Al2Cs2P2S (C2/m, monoclinic), (001)-plane biaxial strain: -1% / r2SCAN (remark: without LO-TO splitting) / top zone-centre optical mode: 448 cm⁻¹
ScCuSi (Cmcm) / BEEF-vdW / volume per atom: 16.1 Å3/atom
Mg3V2O8 (Cmce), +1% biaxial strain in the (001) plane / r2SCAN / ε(0): 9.3; vs observed: unstrained Mg3V2O8 (orthorhombic, Cmce): static permittivity 9.1 (ceramic, at microwave frequency)
NiHf4Si (I422, tetragonal) / HSE06 / computed bandgap: 0.00 eV
Li3Cl2At (Imm2, orthorhombic), (001)-plane biaxial strain: -2.4% / r2SCAN (remark: without LO-TO splitting) / top zone-centre optical mode: 387 cm⁻¹
Zn3MgS4 (P-4m2, tetragonal), with the lattice vectors of CdZn3S4 / r2SCAN / lowest ω_opt(Γ) (< 0 if imaginary): 73.99 cm⁻¹ / average electronic part of the relative permittivity: 4.953 / mean long-wavelength refractive index: 2.225 / birefringence Δn (n_e − n_o): -0.021
Sr2LuWO6 (C2/m), +6.75% shear strain between [100] and [010] / PET-OMAD-S (machine-learned potential) / lowest ω_opt(Γ) (< 0 if imaginary): 76.07 cm⁻¹
In2Ru2LaB (P4/mmm, tetragonal) / optB88-vdW / volume per atom: 19.1 Å3/atom
AlGa3N3P (R3m, rhombohedral), (0001)-plane biaxial strain: +1% / MACE-MPA-0 (machine-learned potential) / volume per atom: 13.7 Å3/atom
D019 SnFe3 / HSE12s / computed bandgap: 0.00 eV
NiIrMo2 (Pmm2, orthorhombic) / HSE06 / v_t (polycrystal): 3.215 km/s / θ_D from elastic constants: 446.6 K
BiYNa2Te4 (P2/m, monoclinic) / AM05 / volume per atom: 32.0 Å3/atom
LiNa3H4Te4 (P1, triclinic) / DD-PBE0 / computed bandgap: 4.36 eV
AgV (P4/nmm, tetragonal) / PBEsol (remark: without LO-TO splitting) / top zone-centre optical mode: 305 cm⁻¹
Al2BiScO6 (R3, rhombohedral) / PET-OMAD-S (machine-learned potential) / v_t (polycrystal): 3.796 km/s / θ_D from elastic constants: 576.4 K
MgSrOTe (P63mc, hexagonal) / r2SCAN+D3(BJ)-ATM / m_e*: 0.31 m_0
IrVGe (F-43m, cubic) / CAM-B3LYP / lowest ω_opt(Γ) (< 0 if imaginary): 235.3 cm⁻¹
Mo3Nb2Ti (Amm2, orthorhombic) / HSE06 / E_form: -0.05 eV/atom
ScHfZr2 (Cmmm) / r2SCAN / density of electronic states g(E) within roughly 0.2 eV on either side of the Fermi level: 1.429 states/eV per atom / average Fermi velocity: 3.218 10⁵ m/s / directionally averaged bare plasma frequency: 4.618 eV / orientationally averaged ρλ figure of merit: 8.657 10⁻¹⁶ Ω m²
AlIn4P5 (I-4m2, tetragonal) / GAM / E_form: -0.05 eV/atom
AgSn2 (I4/mcm) / TPSS (remark: doubtful: it includes the strain energy of another functional's geometry) / E_form: -0.05 eV/atom
Al5PtCo (Cm, monoclinic) / OFR2 / density of electronic states g(E) within roughly 0.2 eV on either side of the Fermi level: 0.383 states/eV per atom
K2NiF4-type Ca2SiO4, (100)-plane biaxial strain: +2% / PBEsol / elastic strain energy: 8.209 meV atom⁻¹ / mean in-plane stress σ_∥ (positive = tensile): 6.109 GPa
Ti4GaSi (I422) / r2SCAN / E_form: -0.54 eV/atom